| Formula | Space group | System | Theory | Remark | Result |
|---|---|---|---|---|---|
| AsIn₂Mg₄N₈P | Pm | - | HSE06 | doubtful: it includes the strain energy of another functional's geometry | energy of mixing from Mg2InPN4 and Mg2InAsN4 in the Pmn21 structure 4.468 meV/atom |
| GaRu₃Ti₂ | P3̄m1 | neutral Ru vacancy (V_Ru) (next to 3 Ga and 5 Ti), supercell size: 36 atoms | r²SCAN+SOC | - | density of states within about 0.4 eV of the Fermi level 0.557 states/eV per atom |
| K3CrH6 | Fm-3m | - | MACE-MPA-0 (machine-learned potential) | - | bulk modulus 30 GPa |
| Ag₂GaSnSr(010) surface | Imm2 | t_film = 4.5 Å | HSE06 | - | work function 3.50 eV |
| MgSeTe₃Zn₃(010) surface | Cm | t_film = 6.4 Å | BEEF-vdW | - | calculated smallest direct gap 2.091 eV |
| sodium carbodiimide (Na₂CN₂) | C2/m | (010) face, t_film = 19.8 Å | HSE06 | - | ionization energy 5.04 eV |
| GaIn₃La₄Zn₈ | Fmm2 | - | r2SCAN | - | mean distance from Ga to its 4 nearest neighbours 2.723 Å |
| Al₃Ti₄(0001) surface | P6₃/m | t_film = 11.2 Å | HSE06 | - | calculated band gap 0.00 eV |
| silver(I) tricyanomethanide (AgC₄N₃) | Ima2 | Hg-on-Ag substitution (Hg_Ag), 1 of 4 replaced | r²SCAN+D3(BJ) | - | substitution energy 1.26 eV |
| LaO₄Sr(010) surface | Cm | t_film = 4.1 Å | PET-MAD-S 1.6 (machine-learned potential) | - | surface energy 0.87 J/m² |
| Ti5TaCo6 | Cmmm | (010) surface, 18.8 Å film | r²SCAN+rVV10 | doubtful | work function 4.26 eV |
| Ag₂Mo₅ | I4/mmm | - | PBEsol | - | density of states within about 0.4 eV of the Fermi level 0.800 states/eV per atom; shear modulus (Hill average) 58.31 GPa; Young's modulus (Hill average) 158.6 GPa; elastic constant C11 319.4 GPa; elastic constant C12 150.7 GPa; elastic constant C13 183.0 GPa |
| AsCdSbSn | R3m | Zn-on-Cd substitution (Zn_Cd), 1 of 7 replaced | r2SCAN | - | lattice constant a 4.447 Å; lattice constant c 21.82 Å; mean distance from the doped site to its 4 nearest neighbours 2.566 Å; change in volume per atom -1.671 % |
| S₈Ta₂VW | P6̄m2 | Bi-on-Ta substitution (Bi_Ta), 1 of 6 replaced | r²SCAN+D3(BJ) | - | substitution energy 5.48 eV |
| CoNi₃Pt₂ | P3m1 | - | EAM (force field) | - | volume 12.2 Å³ per atom |
| Cd2HgS3 | Cm | P substituting for S (site 2 of 6), 1 in 18 | LDA | - | calculated widest gap near the Fermi level 0.429 eV; calculated gap between filled and empty levels 0.000 eV |